Calculated properties

compound; symmetry; functional; relative energy of the PbFCl-type form by the RPA [meV per atom]; absolute RPA energy difference from the PbFCl-type form [meV per atom]
half-Heusler ScPdSb; -; the RPA on a second structure type (on r²SCAN's orbitals); 124; 124
half-Heusler ZrNiSn; F-43m; the RPA on a second structure type (on r²SCAN's orbitals); 211; 211
cubic MgPdTe; F4̄3m; the RPA on a second structure type (on r²SCAN's orbitals); 58; 58